First-principles data

Q: What does WC give for SnMoTa3P3 (Amm2, no. 38) (remark: doubtful: it includes the strain energy of another functional's geometry)?
A: The formation enthalpy is -0.56 eV/atom.

Task: estimate the PET-MAD-S 1.6 (machine-learned potential) result for PbCs2Cl2At2 (I4/mmm, no. 139).
Answer: formation enthalpy -1.63 eV/atom

Task: estimate the AM05 result for Ga2In2PSbAs2 (Pm, no. 6).
Answer: formation enthalpy -0.19 eV/atom

Q: What does r2SCAN meta-GGA give for ordered AlP0.5Sb0.5 (I-42d, no. 122)?
A: The formation enthalpy is -0.47 eV/atom.

Task: estimate the vdW-DF3-opt2 result for BaSbSi (P-6m2, no. 187).
Answer: formation enthalpy -0.45 eV/atom

Q: What does GGA-PBEsol give for Cu2Ni (Cmcm, no. 63)?
A: The formation enthalpy is 0.02 eV/atom.

Q: What does MS-B86bl give for Cs3O4F (I4/mmm, no. 139)?
A: The formation enthalpy is -1.12 eV/atom.

Q: What does r²SCAN-L give for WNb2Ta3 (Cmmm, no. 65)?
A: The formation enthalpy is -0.02 eV/atom.

Q: What does HSE06 hybrid DFT give for PdSrO3 (P6322, no. 182) (remark: doubtful: it includes the strain energy of another functional's geometry)?
A: The formation enthalpy is -1.45 eV/atom.

Task: estimate the SevenNet-l3i5+D3(BJ) (machine-learned potential) result for PbCl4 (I-42m).
Answer: formation enthalpy -0.73 eV/atom

Q: What does SevenNet-0 (machine-learned potential) give for ordered W0.5Mo0.5Ge2 (Cmmm, no. 65)?
A: The formation enthalpy is -0.12 eV/atom.

Q: What does DFT-LDA give for Mo2WS5Te (P3m1, no. 156) (remark: doubtful: it includes the strain energy of another functional's geometry)?
A: The formation enthalpy is -0.91 eV/atom.

Task: estimate the MS0 result for VW3C2Si2 (P3m1, no. 156).
Answer: formation enthalpy 0.09 eV/atom

Task: estimate the SG4 result for ScCuSnS3 (P21/m).
Answer: formation enthalpy -1.01 eV/atom

Task: estimate the BEEF-vdW result for In5PSb4 (R3m).
Answer: formation enthalpy -0.09 eV/atom

Task: estimate the r2SCAN meta-GGA result for NaMgTlF4 (I4mm).
Answer: formation enthalpy -2.98 eV/atom

Task: estimate the HSE06 hybrid DFT result for VHfP (P-62m, no. 189) (remark: doubtful: it includes the strain energy of another functional's geometry).
Answer: formation enthalpy -1.23 eV/atom

Task: estimate the GGA-PBEsol result for Be4Te3O (Amm2, no. 38).
Answer: formation enthalpy -0.53 eV/atom

Q: What does GGA-PBEsol give for Zn5MgSe2Te4 (P3m1, no. 156)?
A: The formation enthalpy is -0.56 eV/atom.

Q: What does r2SCAN meta-GGA give for RbCs3As4H4 (P1, no. 1)?
A: The formation enthalpy is -0.41 eV/atom.

Q: What does BEEF-vdW give for Zn3CuSc3Si2 (P-62m, no. 189)?
A: The formation enthalpy is -0.55 eV/atom.

Task: estimate the r²SCAN+SOC result for MoTiTa2Si4 (Pmm2, no. 25).
Answer: formation enthalpy -0.29 eV/atom

Q: What does HSE06 hybrid DFT give for LaBa3 (P-6m2, no. 187)?
A: The formation enthalpy is 0.13 eV/atom.

Q: What does HSE06 hybrid DFT give for VNb2Ta2N5 (P3m1, no. 156) (remark: doubtful: it includes the strain energy of another functional's geometry)?
A: The formation enthalpy is -1.25 eV/atom.

Q: What does MACE-MPA-0 (machine-learned potential) give for YV2Al4 (I4/mmm)?
A: The formation enthalpy is -0.36 eV/atom.

Task: estimate the GGA-PBEsol result for Hg2Li2TeSe (C2/m, no. 12).
Answer: formation enthalpy -0.56 eV/atom

Q: What does GGA-PBEsol give for L10 IrV?
A: The formation enthalpy is -0.50 eV/atom.

Task: estimate the r2SCAN meta-GGA result for Al2Sr3S6 (I4/mmm, no. 139).
Answer: formation enthalpy -1.85 eV/atom

Task: estimate the r2SCAN meta-GGA result for BiAgNa2 (Cmcm, no. 63).
Answer: formation enthalpy -0.36 eV/atom

Q: What does MS2 give for ordered Rb1.5K0.5Se (P-4m2, no. 115) (remark: doubtful: it includes the strain energy of another functional's geometry)?
A: The formation enthalpy is -1.14 eV/atom.

Q: What does HSE06 hybrid DFT give for PbGa2Ni2 (P-3m1, no. 164)?
A: The formation enthalpy is -0.15 eV/atom.

Task: estimate the GGA-PBEsol result for GaTi3 (Pm-3n, no. 223).
Answer: formation enthalpy -0.35 eV/atom